Relaxed structures from a DFT study of an N vacancy near the interface of pseudomorphic Al0.5Ga0.5N on GaN(0001)

They can include metastable forms and reference structures, such as a clean host or a free molecule. Learned potentials proposed many of the starting structures, and made any amorphous part.

A periodic cell (Al80Ga240N319, charge -1), relaxed in HSE06:
639
Lattice="12.7344 11.0283 0 -12.7344 11.0283 0 0 0 25.6158" pbc="T T T"
N -0.034 1.846 0.688
N -4.786 4.598 0.683
N -1.598 4.596 0.725
N 1.59 4.579 0.688
N 4.758 4.579 0.739
N -0.002 7.341 0.69
N 3.176 7.344 0.733
N 6.354 7.342 0.683
N -6.378 7.359 0.688
N -3.188 7.353 0.731
N -11.155 10.079 0.688
N -7.974 10.118 0.688
N -4.785 10.107 0.734
N -1.599 10.101 0.688
N 1.588 10.104 0.731
N 4.764 10.103 0.683
N 7.948 10.106 0.723
N 11.125 10.102 0.666
N -9.577 12.852 0.666
N -6.389 12.858 0.739
N -3.197 12.857 0.685
N -0.005 12.862 0.729
N 3.174 12.863 0.683
N 6.357 12.867 0.725
N 9.528 12.866 0.672
N -4.787 15.614 0.683
N -1.598 15.615 0.726
N 1.584 15.619 0.681
N 4.771 15.625 0.728
N -3.192 18.374 0.723
N -0.014 18.365 0.672
N 3.179 18.378 0.724
Ga -3.196 3.673 1.336
Ga -0.001 3.674 1.347
Ga -4.79 6.435 1.342
Ga -9.555 9.194 1.347
Ga -0.01 9.177 1.344
Ga 6.352 9.179 1.337
Ga 9.544 9.187 1.344
Ga -11.18 11.928 1.282
Ga -1.605 11.939 1.341
Ga 4.762 11.94 1.337
Ga 7.951 11.947 1.347
Ga 11.118 11.94 1.319
Ga -3.198 14.694 1.34
Ga 3.173 14.7 1.337
Ga -4.79 17.451 1.338
Ga -1.597 17.456 1.347
Ga 1.58 17.458 1.335
Ga -0.021 20.205 1.319
Ga 3.165 3.636 1.374
Ga -1.593 6.432 1.355
Ga 1.584 6.409 1.353
Ga 4.77 6.421 1.357
Ga -6.391 9.198 1.353
Ga -3.189 9.193 1.357
Ga 3.182 9.183 1.355
Ga -4.788 11.948 1.359
Ga 1.59 11.945 1.353
Ga -8.003 11.953 1.374
Ga -6.374 14.7 1.36
Ga -0.001 14.703 1.351
Ga 6.366 14.707 1.351
Ga 4.773 17.467 1.353
N -11.265 11.879 3.18
N 3.174 3.603 3.339
N -3.194 3.679 3.296
N -0.001 3.674 3.299
N -4.789 6.444 3.303
N -1.594 6.432 3.309
N 1.593 6.398 3.316
N 4.769 6.416 3.307
N -9.555 9.196 3.299
N -6.395 9.212 3.316
N -3.191 9.193 3.311
N -0.003 9.174 3.304
N 3.18 9.179 3.309
N 6.354 9.181 3.296
N 9.534 9.183 3.297
N -4.791 11.95 3.308
N -1.598 11.939 3.301
N 1.59 11.942 3.307
N 4.764 11.942 3.297
N 7.94 11.946 3.3
N 11.092 11.936 3.273
N -8.027 11.978 3.34
N -6.366 14.703 3.306
N -3.189 14.695 3.298
N 0.001 14.701 3.306
N 3.18 14.703 3.297
N 6.364 14.708 3.306
N -1.602 17.449 3.301
N -4.784 17.454 3.296
N 1.586 17.46 3.295
N 4.773 17.468 3.307
N -0.038 20.187 3.273
Ga -0.045 1.822 3.896
Ga -4.78 4.604 3.938
Ga -1.589 4.589 3.935
Ga 4.762 4.566 3.949
Ga 0.009 7.331 3.946
Ga 3.181 7.334 3.942
Ga 6.359 7.341 3.94
Ga -6.379 7.374 3.945
Ga -3.186 7.353 3.938
Ga -11.181 10.083 3.896
Ga -4.788 10.115 3.943
Ga -1.592 10.101 3.942
Ga 1.589 10.1 3.937
Ga 4.769 10.104 3.938
Ga 7.946 10.106 3.93
Ga 11.126 10.104 3.921
Ga -3.193 12.86 3.942
Ga -0.004 12.862 3.935
Ga 3.179 12.866 3.937
Ga 6.355 12.867 3.933
Ga 9.529 12.867 3.932
Ga -4.779 15.618 3.941
Ga -1.598 15.614 3.934
Ga 1.592 15.626 3.936
Ga 4.771 15.63 3.935
Ga -3.192 18.374 3.931
Ga -0.013 18.369 3.933
Ga 3.178 18.392 3.934
Ga 1.614 4.547 3.978
Ga -7.989 10.155 3.978
Ga -6.397 12.867 3.95
Ga -9.739 12.759 4.056
N -0.056 1.837 5.851
N 1.701 4.493 5.935
N -4.773 4.613 5.895
N -1.569 4.592 5.893
N 4.843 4.645 5.891
N 0.032 7.317 5.903
N 3.192 7.347 5.9
N -6.377 7.399 5.902
N -3.175 7.352 5.896
N 6.383 7.371 5.896
N -11.173 10.067 5.852
N -4.77 10.116 5.901
N -1.579 10.097 5.9
N 1.595 10.106 5.896
N 4.773 10.112 5.897
N 7.956 10.119 5.889
N 11.129 10.108 5.879
N -7.991 10.256 5.935
N -6.287 12.897 5.892
N -3.153 12.864 5.898
N 0.013 12.867 5.894
N 3.186 12.872 5.895
N 6.36 12.875 5.892
N 9.534 12.874 5.889
N -4.738 15.64 5.897
N -1.579 15.622 5.893
N 1.601 15.634 5.894
N 4.78 15.638 5.894
N -3.177 18.386 5.89
N -0.005 18.373 5.889
N 3.192 18.408 5.892
Ga -11.068 11.993 6.25
Ga -3.172 3.684 6.519
Ga 0.041 3.654 6.514
Ga -1.58 6.425 6.527
Ga 1.635 6.363 6.532
Ga 4.793 6.446 6.533
Ga -4.782 6.458 6.525
Ga -9.55 9.242 6.514
Ga -3.183 9.19 6.53
Ga 0.015 9.166 6.527
Ga 3.184 9.182 6.53
Ga 6.371 9.2 6.527
Ga 9.547 9.194 6.52
Ga -6.402 9.263 6.532
Ga -1.573 11.94 6.528
Ga 1.598 11.945 6.527
Ga 11.133 11.946 6.514
Ga -4.752 11.953 6.534
Ga 4.775 11.951 6.527
Ga 7.954 11.956 6.524
Ga -6.329 14.724 6.53
Ga -3.165 14.703 6.529
Ga 0.012 14.708 6.525
Ga 3.19 14.713 6.525
Ga 6.371 14.715 6.525
Ga -4.765 17.471 6.528
Ga -1.59 17.46 6.525
Ga 1.6 17.481 6.52
Ga 4.776 17.484 6.526
Ga -0.011 20.22 6.514
Ga 3.406 3.501 6.607
Ga -7.997 12.227 6.608
N -11.09 11.98 8.354
N -3.177 3.682 8.479
N 0.012 3.683 8.479
N -4.771 6.44 8.484
N -1.586 6.434 8.489
N 1.602 6.436 8.49
N 4.792 6.447 8.498
N -9.54 9.201 8.479
N -6.359 9.199 8.489
N -3.177 9.193 8.491
N 0.008 9.189 8.486
N 3.19 9.192 8.491
N 6.375 9.201 8.487
N 9.556 9.198 8.483
N -1.576 11.948 8.488
N 1.601 11.949 8.489
N -4.754 11.954 8.498
N 4.781 11.952 8.486
N 7.965 11.955 8.486
N 11.153 11.952 8.473
N -6.344 14.716 8.501
N -3.167 14.709 8.49
N 0.011 14.708 8.487
N 3.191 14.71 8.484
N 6.372 14.711 8.486
N -4.764 17.471 8.489
N -1.583 17.468 8.487
N 1.599 17.47 8.48
N 4.779 17.47 8.487
N 0.007 20.231 8.473
N 3.204 3.71 8.569
N -7.918 11.948 8.57
Ga 0.044 1.832 9.057
Ga -4.767 4.602 9.111
Ga -1.579 4.591 9.111
Ga 1.604 4.6 9.123
Ga 4.8 4.61 9.145
Ga -6.361 7.364 9.112
Ga -3.177 7.353 9.118
Ga 0.011 7.35 9.113
Ga 3.192 7.351 9.123
Ga 6.38 7.363 9.121
Ga -7.947 10.118 9.123
Ga -4.77 10.116 9.123
Ga -1.582 10.11 9.117
Ga 1.597 10.109 9.12
Ga 4.782 10.114 9.117
Ga 7.966 10.117 9.117
Ga 11.152 10.119 9.106
Ga -11.127 10.154 9.057
Ga -9.53 12.878 9.113
Ga -6.34 12.879 9.146
Ga -3.165 12.871 9.121
Ga 0.01 12.869 9.12
Ga 3.191 12.872 9.116
Ga 6.373 12.872 9.117
Ga 9.566 12.873 9.108
Ga -4.757 15.633 9.123
Ga -1.58 15.63 9.12
Ga 1.601 15.634 9.113
Ga 4.78 15.632 9.117
Ga -3.175 18.389 9.118
Ga 0.012 18.396 9.109
Ga 3.186 18.397 9.111
N 0.014 1.836 11.044
N -11.138 10.124 11.044
N -4.768 4.6 11.071
N -1.588 4.595 11.076
N 1.595 4.604 11.088
N 4.793 4.605 11.107
N -6.358 7.357 11.074
N -3.179 7.353 11.081
N 0.008 7.357 11.075
N 3.188 7.355 11.087
N 6.379 7.362 11.081
N -7.949 10.108 11.088
N -4.77 10.111 11.087
N -1.582 10.113 11.077
N 1.595 10.111 11.082
N 4.783 10.116 11.077
N 7.963 10.114 11.08
N 11.15 10.116 11.066
N -9.544 12.87 11.084
N -6.35 12.876 11.107
N -3.168 12.873 11.082
N 0.006 12.869 11.082
N 3.192 12.872 11.075
N 6.37 12.87 11.08
N 9.561 12.872 11.068
N -4.758 15.633 11.083
N -1.584 15.628 11.082
N 1.601 15.63 11.073
N 4.778 15.628 11.079
N -3.177 18.387 11.081
N 0.01 18.389 11.069
N 3.185 18.386 11.076
Ga -3.179 3.679 11.71
Ga 0.009 3.672 11.692
Ga 3.189 3.68 11.71
Ga -4.773 6.435 11.713
Ga -1.583 6.434 11.702
Ga 1.594 6.435 11.72
Ga 4.786 6.443 11.715
Ga -9.55 9.202 11.692
Ga -6.364 9.192 11.719
Ga -3.175 9.193 11.706
Ga 0.003 9.19 11.717
Ga 3.191 9.194 11.707
Ga 6.372 9.196 11.718
Ga 9.561 9.199 11.702
Ga -1.585 11.948 11.719
Ga -11.134 11.954 11.697
Ga -7.953 11.95 11.709
Ga -4.76 11.951 11.715
Ga 1.601 11.951 11.706
Ga 4.779 11.951 11.716
Ga 7.969 11.955 11.701
Ga 11.156 11.954 11.696
Ga -6.35 14.714 11.721
Ga -3.174 14.708 11.72
Ga 0.01 14.71 11.705
Ga 3.187 14.709 11.715
Ga 6.374 14.711 11.702
Ga -4.768 17.468 11.72
Ga -1.581 17.471 11.702
Ga 1.596 17.467 11.711
Ga 4.781 17.471 11.701
Ga 0.011 20.23 11.696
N -3.211 3.662 13.681
N 0.033 3.693 13.655
N 3.159 3.663 13.686
N -4.802 6.418 13.684
N 1.565 6.421 13.69
N -1.557 6.452 13.66
N 4.811 6.458 13.67
N -9.52 9.212 13.654
N -6.391 9.174 13.689
N -3.147 9.209 13.663
N -0.026 9.175 13.687
N 3.218 9.212 13.664
N 6.341 9.178 13.687
N 9.586 9.213 13.659
N -7.983 11.933 13.686
N -1.616 11.932 13.688
N 4.749 11.934 13.686
N 11.118 11.935 13.672
N -11.11 11.967 13.657
N -4.736 11.966 13.671
N 1.627 11.968 13.663
N 7.994 11.969 13.658
N -6.328 14.727 13.676
N -3.207 14.69 13.69
N 0.036 14.725 13.662
N 3.157 14.69 13.684
N 6.401 14.726 13.659
N -4.8 17.449 13.689
N 1.565 17.447 13.681
N -1.556 17.483 13.659
N 4.809 17.483 13.659
N -0.024 20.206 13.672
Ga 0.006 1.841 14.273
Al -4.773 4.597 14.262
Ga -1.584 4.597 14.273
Al 1.594 4.595 14.259
Ga 4.781 4.6 14.279
Al -6.365 7.354 14.264
Ga -3.177 7.355 14.277
Al 0.002 7.354 14.266
Ga 3.189 7.357 14.281
Al 6.371 7.356 14.268
Ga -11.137 10.115 14.273
Al -7.958 10.112 14.259
Ga -4.768 10.112 14.281
Al -1.589 10.11 14.267
Ga 1.598 10.113 14.28
Al 4.778 10.112 14.266
Ga 7.966 10.115 14.276
Al 11.148 10.114 14.254
Al -9.547 12.869 14.258
Ga -6.36 12.869 14.279
Al -3.178 12.868 14.269
Ga 0.007 12.871 14.28
Al 3.186 12.869 14.265
Ga 6.374 12.872 14.276
Al 9.556 12.869 14.257
Al -4.769 15.627 14.271
Ga -1.583 15.629 14.278
Al 1.595 15.627 14.263
Ga 4.781 15.629 14.275
Ga -3.176 18.387 14.276
Al 0.004 18.386 14.258
Ga 3.189 18.387 14.272
N 0.03 1.856 16.233
N -4.807 4.578 16.16
N -1.562 4.613 16.234
N 1.56 4.578 16.159
N 4.806 4.614 16.239
N -6.398 7.334 16.161
N -0.032 7.335 16.163
N 6.337 7.336 16.165
N -3.154 7.37 16.237
N 3.213 7.371 16.24
N -11.113 10.127 16.233
N -7.99 10.091 16.159
N -4.744 10.126 16.24
N -1.622 10.092 16.165
N 1.622 10.128 16.239
N 4.744 10.093 16.163
N 7.989 10.128 16.235
N 11.112 10.093 16.154
N -9.582 12.849 16.158
N -3.212 12.849 16.166
N 3.153 12.849 16.163
N 9.52 12.849 16.156
N -6.336 12.884 16.239
N 0.031 12.884 16.239
N 6.397 12.885 16.235
N -4.804 15.607 16.167
N -1.56 15.642 16.238
N 1.561 15.606 16.161
N 4.805 15.642 16.235
N -3.152 18.399 16.236
N -0.031 18.364 16.157
N 3.214 18.399 16.233
Ga -3.191 3.672 16.801
Al 0.006 3.68 16.796
Ga 3.175 3.672 16.801
Ga -4.783 6.429 16.804
Al -1.586 6.437 16.799
Ga 1.583 6.428 16.803
Al 4.782 6.438 16.802
Al -9.544 9.195 16.796
Ga -6.376 9.186 16.803
Al -3.177 9.194 16.802
Ga -0.008 9.186 16.807
Al 3.19 9.195 16.803
Ga 6.36 9.187 16.805
Al 9.558 9.196 16.796
Ga -7.967 11.943 16.801
Ga -1.599 11.943 16.808
Ga 4.768 11.944 16.805
Ga 11.135 11.944 16.799
Al -11.136 11.952 16.795
Al -4.769 11.951 16.802
Al 1.598 11.952 16.802
Al 7.966 11.953 16.797
Al -6.36 14.709 16.8
Ga -3.19 14.701 16.808
Al 0.007 14.709 16.801
Ga 3.176 14.701 16.804
Al 6.374 14.709 16.799
Ga -4.782 17.459 16.807
Al -1.584 17.467 16.798
Ga 1.584 17.459 16.801
Al 4.782 17.466 16.798
Ga -0.008 20.216 16.799
N 0.032 3.697 18.692
N -1.559 6.454 18.695
N 4.808 6.453 18.697
N -9.518 9.209 18.691
N -3.15 9.21 18.698
N 3.216 9.21 18.698
N 9.582 9.21 18.691
N -11.11 11.967 18.691
N -4.742 11.966 18.697
N 1.625 11.967 18.697
N 7.991 11.967 18.692
N -6.334 14.724 18.696
N 0.033 14.723 18.696
N 6.4 14.725 18.694
N -1.559 17.48 18.693
N 4.809 17.481 18.693
N -3.217 3.659 18.761
N 3.151 3.658 18.761
N -4.808 6.416 18.764
N 1.559 6.415 18.764
N -6.4 9.172 18.763
N -0.033 9.172 18.767
N 6.334 9.172 18.765
N -7.992 11.929 18.761
N -1.624 11.928 18.768
N 4.742 11.929 18.765
N 11.108 11.929 18.759
N -3.216 14.685 18.767
N 3.151 14.686 18.764
N -4.809 17.443 18.766
N 1.559 17.443 18.761
N -0.034 20.2 18.759
Ga 0.006 1.843 19.328
Al -4.783 4.593 19.332
Ga -1.586 4.601 19.331
Al 1.585 4.592 19.33
Ga 4.782 4.599 19.334
Al -6.374 7.35 19.333
Al -0.007 7.348 19.334
Al 6.359 7.348 19.335
Ga -3.177 7.357 19.336
Ga 3.19 7.356 19.336
Ga -11.136 10.114 19.328
Al -7.966 10.106 19.33
Ga -4.769 10.114 19.336
Al -1.599 10.105 19.337
Ga 1.599 10.114 19.337
Al 4.768 10.106 19.335
Ga 7.965 10.114 19.331
Al 11.134 10.106 19.327
Al -9.558 12.863 19.329
Ga -6.361 12.871 19.334
Al -3.191 12.862 19.336
Ga 0.007 12.871 19.336
Al 3.176 12.863 19.334
Ga 6.374 12.872 19.333
Al 9.542 12.864 19.329
Al -4.783 15.619 19.335
Ga -1.585 15.627 19.334
Al 1.585 15.62 19.332
Ga 4.782 15.629 19.334
Ga -3.177 18.385 19.332
Al -0.007 18.376 19.329
Ga 3.191 18.385 19.331
N -4.815 4.575 21.225
N 1.553 4.574 21.221
N -6.406 7.332 21.226
N -0.038 7.33 21.227
N 6.327 7.329 21.227
N -7.997 10.088 21.221
N -1.63 10.087 21.229
N 4.735 10.087 21.227
N 11.1 10.086 21.217
N -9.59 12.844 21.221
N -3.223 12.843 21.229
N 3.144 12.845 21.227
N 9.508 12.847 21.22
N -4.816 15.6 21.228
N 1.553 15.601 21.225
N -0.04 18.355 21.22
N 0.024 1.855 21.289
N -1.567 4.613 21.292
N 4.802 4.61 21.294
N -3.157 7.369 21.297
N 3.21 7.367 21.297
N -11.117 10.123 21.288
N -4.749 10.126 21.297
N 1.618 10.124 21.298
N 7.983 10.125 21.292
N -6.341 12.882 21.295
N 0.027 12.881 21.297
N 6.392 12.884 21.294
N -1.566 15.637 21.295
N 4.802 15.64 21.295
N -3.158 18.395 21.292
N 3.211 18.395 21.291
Ga -3.198 3.671 21.862
Al 0.001 3.681 21.86
Ga 3.169 3.668 21.862
Ga -4.79 6.428 21.867
Al -1.591 6.436 21.868
Ga 1.578 6.424 21.868
Al 4.775 6.431 21.87
Al -9.547 9.191 21.859
Ga -6.383 9.185 21.867
Al -3.183 9.193 21.87
Ga -0.014 9.181 21.869
Al 3.184 9.19 21.869
Ga 6.352 9.181 21.865
Al 9.549 9.19 21.861
Al -11.143 11.948 21.858
Ga -7.974 11.94 21.862
Al -4.777 11.949 21.871
Ga -1.607 11.939 21.869
Al 1.593 11.948 21.869
Ga 4.761 11.94 21.866
Al 7.958 11.949 21.863
Ga 11.124 11.939 21.854
Al -6.368 14.704 21.87
Ga -3.199 14.695 21.867
Al 0.001 14.705 21.867
Ga 3.17 14.697 21.865
Al 6.368 14.707 21.866
Ga -4.791 17.452 21.865
Al -1.592 17.461 21.863
Ga 1.578 17.454 21.861
Al 4.777 17.464 21.866
Ga -0.017 20.209 21.854
N -11.119 11.962 23.749
N -3.225 3.657 23.819
N 0.029 3.701 23.751
N 3.142 3.651 23.817
N -4.816 6.415 23.825
N 1.552 6.407 23.826
N 4.802 6.445 23.765
N -1.562 6.453 23.763
N -9.516 9.206 23.751
N -6.409 9.171 23.825
N -3.156 9.21 23.765
N -0.039 9.166 23.828
N 3.212 9.205 23.764
N 6.325 9.165 23.823
N 9.574 9.204 23.754
N -8.002 11.925 23.817
N -1.632 11.924 23.826
N 4.734 11.924 23.823
N 11.092 11.923 23.807
N -4.751 11.965 23.766
N 1.621 11.964 23.763
N 7.983 11.964 23.756
N -6.342 14.718 23.766
N -3.225 14.68 23.824
N 0.03 14.721 23.761
N 3.145 14.682 23.823
N 6.397 14.724 23.761
N -4.818 17.436 23.822
N 1.553 17.439 23.818
N -1.566 17.475 23.756
N 4.807 17.481 23.761
N -0.048 20.19 23.807
Ga -0.013 1.843 24.367
Al -4.785 4.594 24.401
Ga -1.592 4.597 24.391
Al 1.585 4.585 24.405
Ga 4.768 4.588 24.403
Al -0.007 7.344 24.407
Ga 3.182 7.348 24.398
Al 6.355 7.343 24.402
Al -6.378 7.353 24.405
Ga -3.184 7.354 24.396
Ga -11.146 10.098 24.367
Al -7.971 10.11 24.405
Ga -4.779 10.11 24.399
Al -1.601 10.103 24.405
Ga 1.592 10.108 24.396
Al 4.764 10.102 24.401
Ga 7.955 10.108 24.388
Al 11.128 10.102 24.387
Al -9.565 12.859 24.393
Ga -6.377 12.863 24.404
Al -3.197 12.859 24.404
Ga -0.001 12.866 24.394
Al 3.174 12.862 24.401
Ga 6.365 12.868 24.391
Al 9.535 12.863 24.393
Al -4.789 15.615 24.402
Ga -1.594 15.621 24.391
Al 1.583 15.619 24.399
Ga 4.776 15.626 24.392
Ga -3.187 18.378 24.389
Al -0.012 18.372 24.392
Ga 3.184 18.382 24.39
